According to LDA, CaMn2NAs (Cmcm) (remark: not the ground state) has a near-Fermi-level density of states (DOS, window half-width ≈ 0.4 eV) of 0.641 states/eV per atom, an electron spin polarization in an energy window around E<sub>F</sub> of -24.52 % and a highest spin moment of any atom of 1.372 Bohr magnetons.